Crystal; Case; Method; Remark; Result
Ruddlesden-Popper Sr5Ti4O13 with Sr-site Pb substitution (x = 2/2 per formula unit); most stable ordering found, fully relaxed to zero stress, space group P-1, a ≤ b in the undistorted Ruddlesden-Popper cell; r2SCAN+rVV10; not checked against measurements; "unit-cell edge length a 3.888 angstrom; b 3.914 angstrom; cell parameter along the c axis 36.072 angstrom; formula unit volume V_fu 274.43 Å3; mean interoctahedral B–X–B bond angle 172.8 deg; largest cell-angle deviation Δθ_max from 90° 1.3 deg"
the reaction AlH3(N(CH3)3)* → AlH3* + N(CH3)3* on Al-terminated γ-TiAl(110) precovered with 3.7 CH3CH(CH3)O per nm²; 1.37 nm² cell; rev-vdW-DF2; "this method missed its lab check on clean surfaces' barriers; the layer rearranges into a higher form than its reference, and a lower one may exist; the search may have missed a lower arrangement of the layer; the barrier may be far too high, as the top wasn't joined to the reactant; no saddle, as the path falls straight to the products"; E_max(proposed path) − E(gas-phase reactant) 0.16 eV